We ran r2SCAN on an O atom (bonded to 2 Ga and 1 Zn; 2.76 Å from the defect) at interstitial H (charge -1; as a hydroxyl; nearest metals Ga at 2.4 Å, Ga at 2.5 Å, Ga at 2.6 Å, Ga at 2.6 Å and Ga at 2.9 Å) in Ga-Zn-O in the amorphous phase (Ga:Zn at. ratio 5:1) (remark: such values missed their lab check; a learned potential made the glass; metals trap two of the electrons; includes a lasting rearrangement of the glass) and found that its oxygen-17 quadrupolar coupling C_Q is -3.63 MHz and its quadrupolar asymmetry parameter η_Q is 0.74.

We ran ωB97X-D3(BJ) on the gas-phase ligand-exchange reaction WH2(O)F2 + BH3 → WH3(O)F + BH2F and found that its TS entropy at 298 K and 1 bar relative to separated reactants (singlet pathway, step 2 of 2) is -160.5 J/(mol K) and its zero-point vibrational energy (ZPVE) of the transition state relative to the separated reactants for singlet step 2 of 2 is 16.8 kJ mol⁻¹.